First-principles data

rev-vdW-DF2//r2SCAN+rVV10 gives an inhibitor layer of 2,2,6,6-tetramethyl-3,5-heptanedione (enol) (bound by Hthd + OH* → C11H19O2* + H2O) on a-HfO$_{2}$ with a surface OH coverage of 6.7 per nm² (simulation cell cross-section 1.19 nm²) (remark: r2SCAN+rVV10 missed its lab check on layers' densities and losses; one patch of a glass that a learned potential made) a saturation coverage, until sites run out or further molecules gain over 1.1 eV less than the first of 1.7 molecules per nm². rev-vdW-DF2//r2SCAN+rVV10 gives an inhibitor layer of iodoethane (bound by EtI + H* → C2H5* + HI) on a-Al$_{2}$O$_{3}$ with a surface OH coverage of 7.2 per nm² (simulation cell cross-section 1.11 nm²) (remark: r2SCAN+rVV10 missed its lab check on layers' densities and losses; one patch of a glass that a learned potential made; the full layer is unfavourable at 200 °C and 100 Pa; the slab has a lower form) a saturation coverage, until sites run out or further molecules gain over 0.6 eV less than the first of 4.5 molecules per nm². RPBE//r2SCAN+rVV10 gives an inhibitor layer of aniline (bound by aniline → C6H6N* + H*) on clean (001) surface of C54-type TiSi$_{2}$ (simulation cell cross-section 1.57 nm²) (remark: r2SCAN+rVV10 missed its lab check on layers' densities and losses; the full layer is bonded otherwise than a lone molecule; the slab has a lower form) a saturation coverage, until sites run out or further molecules gain over 1.0 eV less than the first of 3.8 molecules per nm². optB88-vdW//r2SCAN+rVV10 predicts that an inhibitor layer of butylphosphonic acid (bound by BuPO3H2 + H* → PC4H10O3* + H2) on Si(100) (2×1) reconstructed surface with every dimer atom capped by one H (simulation cell cross-section 1.18 nm²) (remark: r2SCAN+rVV10 missed its lab check on layers' densities and losses; this layer may not form) has a saturation coverage, until sites run out or further molecules gain over 0.5 eV less than the first of 5.1 molecules per nm². RPBE//r2SCAN+rVV10 predicts that an inhibitor layer of CF3COOH (bound by CF3COOH → C2O2F3* + ½ H2) on bare Ru(0001) (1.57 nm² cell) (remark: r2SCAN+rVV10 missed its lab check on layers' densities and losses) has a saturation coverage, until sites run out or further molecules gain over 1.1 eV less than the first of 5.1 molecules per nm². r2SCAN+rVV10 predicts that an inhibitor layer of 1-hexyne (bound by BuCCH → C6H9* + ½ H2) on Mo(110) (clean surface) (simulation cell cross-section 1.54 nm²) (remark: this method missed its lab check on layers' densities and losses) has a saturation coverage, until sites run out or further molecules gain over 2.0 eV less than the first of 5.9 molecules per nm². RPBE//r2SCAN+rVV10 predicts that an inhibitor layer of 2,2,6,6-tetramethyl-3,5-heptanedione (enol) (bound by Hthd → C11H19O2* + ½ H2) on Cu(111) (clean surface) (simulation cell cross-section 1.48 nm²) (remark: r2SCAN+rVV10 missed its lab check on layers' densities and losses) has a saturation coverage, until sites run out or further molecules gain over 0.5 eV less than the first of 1.3 molecules per nm². HSE06-D3(BJ)//r2SCAN+rVV10 gives an inhibitor layer of (dimethylamino)trimethylsilane (bound by SiMe3(NMe2) + H* → SiC3H9* + C2H7N) on a-SiO$_{2}$ with a surface OH coverage of 4.1 per nm² (simulation cell cross-section 1.45 nm²) (remark: r2SCAN+rVV10 missed its lab check on layers' densities and losses; one patch of a glass that a learned potential made; the slab has a lower form) a saturation coverage, until sites run out or further molecules gain over 0.5 eV less than the first of 2.8 molecules per nm². RPBE//r2SCAN+rVV10 predicts that an inhibitor layer of hexafluoroacetylacetone (enol) (bound by Hhfac → C5HO2F6* + ½ H2) on bare W(110) (1.48 nm² cell) (remark: r2SCAN+rVV10 missed its lab check on layers' densities and losses) has a saturation coverage, until sites run out or further molecules gain over 2.0 eV less than the first of 2.0 molecules per nm². ωB97M-V//r2SCAN+rVV10 gives an inhibitor layer of acetylacetone (enol) (bound by Hacac + OH* → C5H7O2* + H2O) on hydroxylated m-ZrO$_{2}$($\bar{1}$11) with 4.5 × 10¹⁴ bridging OH/cm² (simulation cell cross-section 1.33 nm²) (remark: r2SCAN+rVV10 missed its lab check on layers' densities and losses) a saturation coverage, until sites run out or further molecules gain over 1.0 eV less than the first of 3.0 molecules per nm². HSE06-D3(BJ)//r2SCAN+rVV10 gives an inhibitor layer of methanesulfonic acid (bound by MeSO3H + NH2* → CH3SO3* + NH3) on amorphous Si$_{3}$N$_{4}$ with 4.3×10¹⁴ cm⁻² NH$_{2}$ and 4.3×10¹⁴ cm⁻² NH (simulation cell cross-section 1.16 nm²) (remark: r2SCAN+rVV10 missed its lab check on layers' densities and losses; one patch of a glass that a learned potential made; the slab has a lower form) a saturation coverage, until sites run out or further molecules gain over 0.8 eV less than the first of 3.4 molecules per nm². r2SCAN+rVV10 predicts that an inhibitor layer of aniline (bound by aniline + OH* → C6H6N* + H2O) on hydroxylated (0001) surface of wurtzite ZnO with 5.6 bridging OH groups per nm² (simulation cell cross-section 1.44 nm²) (remark: this method missed its lab check on layers' densities and losses; the full layer is unfavourable at 200 °C and 100 Pa) has a saturation coverage, until sites run out or further molecules gain over 0.8 eV less than the first of 4.9 molecules per nm². r2SCAN+rVV10 gives an inhibitor layer of butanal (bound by butanal → C4H8O*) on amorphous MoO$_{3}$ slab with a surface OH density of 4.1 per nm², modeling the native oxide on molybdenum (simulation cell cross-section 1.46 nm²) (remark: this method missed its lab check on layers' densities and losses; one patch of a glass that a learned potential made; some protons have moved; this layer may not form) a saturation coverage, until sites run out or further molecules gain over 0.5 eV less than the first of 4.8 molecules per nm². rev-vdW-DF2//r2SCAN+rVV10 predicts that an inhibitor layer of (dimethylamino)trimethylsilane (bound by SiMe3(NMe2) + H* → SiC3H9* + C2H7N) on H-terminated Si$_{0.5}$Ge$_{0.5}$(100)-(2×1) (one H per dimer atom) (simulation cell cross-section 1.22 nm²) (remark: r2SCAN+rVV10 missed its lab check on layers' densities and losses; this layer may not form) has a saturation coverage, until sites run out or further molecules gain over 0.5 eV less than the first of 2.4 molecules per nm². HSE06-D3(BJ)//r2SCAN+rVV10 predicts that an inhibitor layer of aniline (bound by aniline + OH* → C6H6N* + H2O) on amorphous WO$_{3}$ with 4.1 OH/nm² (model of the native oxide on W) (simulation cell cross-section 1.46 nm²) (remark: r2SCAN+rVV10 missed its lab check on layers' densities and losses; one patch of a glass that a learned potential made; this layer may not form) has a saturation coverage, until sites run out or further molecules gain over 0.5 eV less than the first of 2.7 molecules per nm². HSE06-D3(BJ)//r2SCAN+rVV10 gives an inhibitor layer of aniline (bound by aniline + OH* → C6H6N* + H2O) on amorphous TiO2 with 4.1 OH per nm² (1.46 nm² cell) (remark: r2SCAN+rVV10 missed its lab check on layers' densities and losses; one patch of a glass that a learned potential made; the full layer is unfavourable at 200 °C and 100 Pa) a saturation coverage, until sites run out or further molecules gain over 0.5 eV less than the first of 2.0 molecules per nm². optB88-vdW//r2SCAN+rVV10 predicts that an inhibitor layer of aniline (bound by aniline + OH* → C6H6N* + H2O) on wurtzite CoO(0001) with 5.7 bridging OH per nm² (a model of cobalt's native oxide) (1.40 nm² cell) (remark: r2SCAN+rVV10 missed its lab check on layers' densities and losses; this method nearly closes the oxide's gap) has a saturation coverage, until sites run out or further molecules gain over 0.5 eV less than the first of 4.3 molecules per nm².